HfMoGe (Pnma), (001) surface, 12.4 Å film
functional: LDA
work function φ: 4.55 eV

Ca5Mg (P-6m2), (11-20) facet, 3.8 Å thick film
functional: r²SCAN
work function φ: 2.79 eV